amorphous Ta2O5 with 4.7×10¹⁴ OH/cm², reaction C4H12NOSi* + H2 → C4H13NOSi + H* at a full inhibitor layer of bis(dimethylamino)dimethylsilane (bound by SiMe2(NMe2)2 + H* → SiC4H12N* + C2H7N; 3.1 per nm²), surface cell area 1.27 nm² by r2SCAN+rVV10 (remark: an unconfirmed saddle; one patch of a glass that a learned potential made; the slab has a lower form) → net Bader charge of the reacting O atom at the TS -1.45 e